First-principles data

LaScO₃ perovskite, P21/m phase, (001) film, biaxial strain of +3% | r²SCAN+rVV10 (remark: not checked against measurements) | strain-induced energy change ΔE from the zero-stress state 107.7 meV per formula unit | mean biaxial stress (negative if compressive) 8.3 GPa
gaseous As(OEt)3⁻, doublet, anion of: triethoxyarsine | ωB97X-D3(BJ) (remark: the ion is at best metastable) | E_ZPE 5.685 eV